Calculated properties

- germanium diiodide (GeI2) (space group P63mc), two-dimensional (2D) nanosheet, 2 layers thick: rev-vdW-DF2 conduction band minimum below the vacuum level 3.7 eV
- zinc telluride (ZnTe), (110)-oriented surface, 4.3 Å slab: LDA conduction band minimum below the vacuum level 3.0 eV [measured: ZnTe (cubic, F-43m): electron affinity = 3.53 eV (298 K)]
- thallium periodate (TlIO4) (space group I41/a), (100)-oriented surface, 8.8 Å slab: HSE conduction band minimum below the vacuum level 4.3 eV
- CsAsH2(010) surface (space group Cm), 8.9 Å slab: HSE conduction band minimum below the vacuum level 1.3 eV
- LiTlSe2(110) surface (space group I-42d), 6.3 Å slab: HSE conduction band minimum below the vacuum level 4.1 eV
- nickel dioxide (NiO2) (space group P63mc), two-dimensional (2D) nanosheet, 3 layers thick: HSE06+D3 conduction band minimum below the vacuum level 6.8 eV
- calcium orthostannate (Ca2SnO4) (space group Pbam), (100)-oriented surface, 5.7 Å slab: r²SCAN+rVV10 conduction band minimum below the vacuum level 3.6 eV
- CsSrBi(101) surface (space group P4/nmm), 9.6 Å slab: r²SCAN conduction band minimum below the vacuum level 1.6 eV
- cadmium oxide (CdO) (space group Pm-3n), (111)-oriented surface, 7.2 Å slab: BLYP conduction band minimum below the vacuum level 4.5 eV
- ScInZnSe3(110) surface (space group Cmcm), 3.7 Å slab: r²SCAN conduction band minimum below the vacuum level 3.7 eV
- Ba2SH2 (space group P-3m1), (10-11) surface, 10.2 Å film: LDA conduction band minimum below the vacuum level 1.2 eV
- KAuCdS2 (space group P2/c), (010) surface, 21.4 Å film: vdW-DF-C09 conduction band minimum below the vacuum level 2.8 eV
- Na2PdH6(111) surface (space group Fm-3m), 12.5 Å slab: WC conduction band minimum below the vacuum level 2.6 eV
- Ag2HgGeS2Se2(110) surface (space group Fmm2), 14.4 Å slab: HSE conduction band minimum below the vacuum level 5.2 eV
- beta-cobalt pyroarsenate(110) surface, 9.9 Å slab: HSE (remark: doubtful: the cells may differ in a second way, such as a distortion that only some of them made, so their differences needn't come from the stated change) conduction band minimum below the vacuum level 4.2 eV
- ZrS2I2, Se_{I} in a sheet, substitution level 1/12: GGA-PBEsol conduction band minimum below the vacuum level 5.5 eV
- ordered Mg0.4Cd0.4Hg0.2Te(100) surface (space group Imm2), 9.2 Å slab: GGA-PBEsol conduction band minimum below the vacuum level 3.8 eV
- silver chloride (AgCl) (space group P42/mnm), (110)-oriented surface, 12.5 Å slab: GGA-PBEsol (remark: doubtful: the cells may differ in a second way, such as a distortion that only some of them made, so their differences needn't come from the stated change) conduction band minimum below the vacuum level 4.8 eV [measured: AgCl (Fm-3m): electron affinity = 3 eV]
- MgCuP(11-20) surface (space group P63mc), 3.9 Å slab: HSE conduction band minimum below the vacuum level 3.6 eV
- cesium hexachlororuthenate(IV) (Cs2RuCl6) (space group Fm-3m), (110)-oriented surface, 3.6 Å slab: HSE conduction band minimum below the vacuum level 4.9 eV
- ZrSn2SSe5 (space group Cm), sheet, 1 layer: HSE12s conduction band minimum below the vacuum level 5.5 eV
- Cd2HgS3 (space group P3m1), (11-20) surface, 4.1 Å film: r²SCAN conduction band minimum below the vacuum level 3.9 eV
- Sr3PbTe4(110) surface (space group P4/mmm), 9.8 Å slab: r²SCAN+rVV10 conduction band minimum below the vacuum level 3.0 eV
- Ge2Si(101) surface (space group I41/amd), 3.9 Å layer with hydrogen surface passivation: GGA-PBEsol conduction band minimum below the vacuum level 3.0 eV
- Cs2TiF6 (space group Fm-3m), (110) surface, 12.7 Å film: r²SCAN conduction band minimum below the vacuum level 3.3 eV
- CaAg2S2 (space group P-3m1), (11-20) surface, 10.3 Å film: LDA conduction band minimum below the vacuum level 4.1 eV
- InAl2P2As(10-10) surface (space group P63mc), 6.9 Å slab: PBEsol+D3 conduction band minimum below the vacuum level 4.0 eV
- ordered Ga0.5Al0.5Bi(11-20) surface (space group R3m), 9.0 Å slab: r²SCAN conduction band minimum below the vacuum level 3.8 eV
- TeP2O6F2 (space group P-3), sheet, 1 layer: PBEsol+D3(BJ) conduction band minimum below the vacuum level 3.2 eV
- CdIn4Sb4S(11-20) surface (space group R3m), 6.8 Å slab: HSEsol conduction band minimum below the vacuum level 4.2 eV
- ordered Ga0.2Al0.8P0.2Sb0.8(100) surface (space group Imm2), 6.4 Å slab: TASK conduction band minimum below the vacuum level 4.6 eV
- RbLi2SbBr6(10-10) surface (space group R-3), 7.9 Å slab: GGA-PBEsol conduction band minimum below the vacuum level 4.6 eV